Computed values

With PBE, we obtain for Mg3B5C in P-62m a cell volume per atom of 9.2 A^3/atom.